Compound, Symmetry, Method, Compression modulus [GPa]
PtRhCu2, #99, PBEsol, 221
BiY4As3, #221, PET-OMAD-S (machine-learned potential), 74
InAg2Au, #164, PBEsol, 103
Ag2Ga3, P-3m1, PET-OMat-S (machine-learned potential), 65